Formula  Space group  Case  Functional  Remark  Result  lab value
InSbSeTe2  -  2D sheet  HSE  -  calculated min. direct gap 0.485 eV  -
rutile-type ZrO2  P42/mnm  -  GGA-PBE  -  enthalpy of formation -3.4 eV/atom  ZrO2 (phase not stated): formation enthalpy -1100 kJ/mol (293 K)
KNaFeF4  #107  external pressure of 12 GPa  PBE0  -  largest local magnetic moment (spin contribution) 3.375 μB  -
Ge4N4OS  Cm  -2% biaxial strain in the (001) plane  DFT-LDA  -  longest N bond length in the first coordination shell 1.853 Å; relative change in the (001) interplanar spacing 0.467 %  -
AlGaN2  P3m1  -3% biaxial strain in the (11-20) plane, other dimensions held  PET-MAD-S 1.6 (machine-learned potential)  -  E(ε) − E(0) 30.20 meV per atom; mean in-plane stress σ_∥ (positive = tensile) -15.65 GPa  -
zinc-blende MnN  -  -  GGA-PBEsol  -  average v_F 1.374 10⁵ m/s  -
L21 CrMn2Al  -  -  GGA-PBEsol  doubtful  enthalpy of formation -0.2 eV/atom  -
SnGeS2  #129  -  rev-vdW-DF2  doubtful: the gap is so narrow that the bands may be inverted  direction-averaged hole mass m_h (harmonic mean) 0.386 m_e  -
PbSi5C6  P3m1  -0.8% biaxial strain in the (10-10) plane  GGA-PBEsol  -  c-axis lattice parameter 15.63 Å; ρ 5.134 g/cm3; mean nearest-neighbour (NN) spacing 1.891 Å; shortest C–X distance (X in the first shell) 1.819 Å; longest C bond length in the first coordination shell 1.933 Å; relative change in the (10-10) interplanar spacing 0.322 %  -
MoSi2-type Au2Al  -  -  PBEsol+D3(BJ)  -  mean atomic volume 16 Å³/atom  -
Pb2ZrTiO6  #99  -  GGA-PBE  -  energy per atom referenced to the P4/mmm structure -47.45 meV per atom  -
W4S3Se5  #156  P3m1 ordering, 10% unlike pairs  PBE+D3(BJ)  -  calculated min. direct gap 1.069 eV  -
In2GaPSb2  #119  +2% [001] uniaxial strain  PET-OMAD-S (machine-learned potential)  -  E(ε) − E(0) 1.620 meV per atom; uniaxial tensile stress (negative in compression) 0.905 GPa  -
Sn5Si3  #160  -  GFN1-xTB (tight binding)  without LO-TO splitting  highest phonon wavenumber at q = 0 (without LO–TO splitting) 354 cm-1  -
GeSn2Cu3O6  #25  external pressure of 6 GPa  PBE+D3(BJ)  doubtful  magnetization M 0.1 μB per atom  -
Na3Cr6Ag2O12  #2  -  PBE+U  -  mean atomic volume 12 Å³/atom  -